Calculated properties

1. AlInO₃ (R3c), neutral O monovacancy, 40 atoms per supercell, pure elements as reference: DFT-r2SCAN defect formation energy 5.33 eV
2. γ-GaSe (R3m), neutral Se-on-Ga antisite defect (site 1 of 2), +2% biaxial (0001) strain, 28-atom supercell, Se-rich conditions: revPBE+D3(BJ) (remark: doubtful: it includes the strain energy of another functional's geometry) defect formation energy 1.35 eV
3. cubic SrTaO₃, neutral Sr-on-Ta antisite defect, 40 atoms per supercell, pure elements as reference: rev-vdW-DF2 (remark: doubtful: it includes the strain energy of another functional's geometry) defect formation energy 2.05 eV
4. Mo₄S₃Se₄Te (P3m1), neutral S monovacancy (site 1 of 3), 48 atoms per supercell, pure elements as reference: PBE+D3(BJ) defect formation energy 3.59 eV
5. Ga₂AlPAs₂ (I-4m2), neutral Al-on-Ga antisite defect, 30 atoms per supercell, pure elements as reference: DFT (LDA) (remark: doubtful: it includes the strain energy of another functional's geometry) defect formation energy -0.38 eV
6. alpha-LiAlO₂, neutral O monovacancy, 28 atoms per supercell, pure elements as reference: SevenNet-l3i5 (machine-learned potential) defect formation energy 7.40 eV
7. GaAlSb₂ (P3m1), neutral Ga monovacancy (site 2 of 3), 36 atoms per supercell, pure elements as reference: DFT-PBE (remark: doubtful: it includes the strain energy of another functional's geometry) defect formation energy 1.83 eV
8. CoNiSi₄ (P4/mmm), neutral Co monovacancy, 24 atoms per supercell, pure elements as reference: DFT-PBEsol defect formation energy 3.26 eV